Computed values

formula	space group	system	functional	remark	strain normal to the (0001) plane [%]
rhombohedral ZnGeN2	R-3m	under biaxial strain of -1.2% in the (0001) plane	PBEsol	-	0.542
trigonal Al3Pt2	P-3m1	under biaxial strain of +3% in the (0001) plane	PBEsol	-	-1.668
rhombohedral GeSiC2	R3m	under biaxial strain of +2.4% in the (0001) plane	PBEsol	-	-0.410
delafossite AlCuO2	R-3m	under biaxial strain of -0.5% in the (0001) plane	PBEsol	doubtful	0.146
O3-CoNaO2	R-3m	under biaxial strain of +0.5% in the (0001) plane	r2SCAN	-	-0.301
ZnSiN2	R-3m	-0.8% biaxial strain in the (0001) plane	PBEsol	-	0.315
alpha-Mg3Sb2	-	under biaxial strain of +3% in the (0001) plane	r2SCAN	-	-1.526
trigonal Zn2STe	P3m1	under biaxial strain of +3% in the (0001) plane	PBEsol	-	-1.700